{"compound": "hexagonal close-packed nickel", "method": "DFT-LDA", "magnetic moment per atom [Bohr magnetons per atom]": 0.62, "experiment": "Ni (fcc, Fm-3m): saturation moment per atom 0.6 μB"}
{"compound": "Ag-Ru compound AgRu", "space_group": "P-6m2", "method": "DFT (PBEsol)", "magnetic moment per atom [Bohr magnetons per atom]": 0.09}
{"compound": "potassium cobalt oxide K6CoO4", "space_group": "P6_3mc", "method": "PBE+U", "magnetic moment per atom [Bohr magnetons per atom]": 0.00}
{"compound": "Mn-Fe-Pt-Pd compound MnFePtPd", "space_group": "P4mm", "method": "DFT (PBEsol)", "remark": "not the ground state", "magnetic moment per atom [Bohr magnetons per atom]": 1.85}
{"compound": "Co-Ni-Cu compound CoNi2Cu2", "space_group": "R3m", "system": "at 5 GPa", "method": "DFT-LDA", "magnetic moment per atom [Bohr magnetons per atom]": 0.41}
{"compound": "ordered Sr0.5Ca0.5RuO3", "space_group": "P4/mmm", "system": "at 4 GPa", "method": "revPBE", "remark": "doubtful", "magnetic moment per atom [Bohr magnetons per atom]": 0.35}
{"compound": "strontium cobalt molybdenum oxide Sr2CoMoO6", "space_group": "Fm-3m", "system": "at 4.5 GPa", "method": "DFT (PBE)", "remark": "doubtful", "magnetic moment per atom [Bohr magnetons per atom]": 0.13}
{"compound": "lanthanum iron cobalt oxide La4FeCoO8", "space_group": "Cmmm", "method": "DFT (r2SCAN)", "magnetic moment per atom [Bohr magnetons per atom]": 0.14}